DFT results

At the r2SCAN+rVV10 level, SiH4 on an initially clean TiO2(101) surface, anatase polymorph (0.86 intact molecules per nm²) shows a shortest bond from adsorbate H to surface Ti of 2.25 Å and a largest change in Si-H bond length on adsorption of 0.016 Å.

At the RPBE level, GeH4 adsorbed on the clean C54 TiSi2(001) surface (0.64 intact molecules per nm²) (remark: partly dissociated, with a bond stretched by over 18%; the thin slab distorts; the surface is metastable, as it has a lower form; at best metastable, as a reacted form is lower in r2SCAN+rVV10) shows a shortest bond from adsorbate H to surface Ti of 1.90 Å.

At the r2SCAN+rVV10 level, GeH4 adsorbate on a clean TiN(100) substrate (0.86 intact molecules per nm²) (remark: the program warned about an electronic state) shows a shortest bond from adsorbate H to surface Ti of 2.34 Å and a largest change in Ge-H bond length on adsorption of 0.017 Å.